Computed values

1. rhombohedral TlSbPF (R3m, No. 160), ε_[1-100] = +0.75%, uniaxial: LDA (remark: doubtful: it relaxed to a cell whose proportions differ from the given one's by over 8%) strain energy 0.164 meV/atom, stress along the uniaxial loading direction (positive for tension) 0.341 GPa
2. tetragonal Ba2ScTaO6 (P4/mmm, No. 123): LDA lowest optical-branch frequency at the BZ center (negative for an imaginary mode) 42.14 cm-1
3. orthorhombic Gd5Co6In11 (Cmmm, No. 65): PBE+U total magnetic moment per atom 1.53 μB per atom
4. AlRuO3 (Pm-3m): revPBE (remark: not the ground state) Voigt-Reuss-Hill Poisson ratio ν_VRH 0.287, longitudinal sound velocity vl (polycrystalline) 7.090 km/s, polycrystalline shear wave velocity 3.874 km/s, θD from elastic constants 589.4 K
5. tetragonal ordered Sn0.25Ge0.75 (P-4m2, No. 115), ordered Pmm2 structure: WC DOS near EF (about ±0.4 eV) 0.094 states/eV per atom
6. cubic Li2LaIn (Fm-3m, No. 225), with the lattice vectors of Li2LuIn: LDA (remark: doubtful) DOS near EF (about ±0.2 eV) 0.246 states/eV per atom, average Fermi velocity 3.780 10⁵ m/s
7. CuBiSe2 (P3m1): PBEsol V/N 26.0 A^3/atom
8. tetragonal KNiPS4 (P4_2/mnm, No. 136): PBEsol (remark: doubtful) mh* (harmonic average over directions) 4.308 m_0